We ran DFT (r2SCAN) on YFe2Ge3 (Cmmm) (remark: the magnetic order is undecided) and found that its net magnetic moment μ is 0.0 μB per atom.